- Ca-doped, O-deficient tetragonal Hf0.5Zr0.5O2 (P42/nmc) with Ca on 3.12% of cation sites and compensating vacancies on 1.56% of O sites, coherent with the (111) plane of the polar phase at -3% biaxial strain, in its own most stable orientation, one SQS supercell (Zr16Hf15CaO63): HSE06 on r2SCAN+rVV10 geometries (remark: not checked against measurements; the tetragonal cell is distorted, and is tetragonal only on average) highest occupied level relative to that of the polar Pca2_1 film, aligned at the anions -0.06 eV, conduction-band-minimum shift from the polar Pca21 film's value, anion-aligned -0.15 eV
- antipolar orthorhombic (Pbca) Hf0.5Zr0.5O2 with Ti on 6.25% of the cation sites, clamped to the polar phase's (111) plane at +2% biaxial strain, in its own lowest orientation, one quasi-random Hf15Zr15Ti2O64 cell: HSE06 on r2SCAN+rVV10 geometries (remark: not checked against measurements) highest occupied level relative to that of the polar Pca2_1 film, aligned at the anions -0.03 eV, conduction-band-minimum shift from the polar Pca21 film's value, anion-aligned -0.19 eV